Calculated properties

Within DD-RSH-CAM, an Au_{i} center in monoclinic GaAl7N8 (#8) (an ordered alloy) is found to have a distance from the Au atom to its nearest neighbour, N (charge +1) of 1.95 Å and a distance from the Au atom to its nearest neighbour, N (charge -1) of 2.12 Å.